| Formula | Theory | Remark | Exchange rate per path with a surface atom at 25 °C [s⁻¹] | Exchange rate per path with a surface atom at 100 °C [s⁻¹] | Exchange rate per path with a surface atom at 250 °C [s⁻¹] | Exchange rate per path with a surface atom at 400 °C [s⁻¹] |
|---|---|---|---|---|---|---|
| single Co adatom on Cu(111) with Sb in a quarter of its top layer | transition-state theory on RPBE with r²SCAN+rVV10's prefactor | not checked against measurements; the added element's arrangement is assumed; the prefactor is assumed, and may be tenfold off | 28000 | 1.1e+06 | 7.1e+07 | 7.2e+08 |